Formula, Symmetry, Method, Calculated band gap [eV]
orthorhombic HfTiNb₂N₄, "Pmm2, no. 25", SCAN, 0.00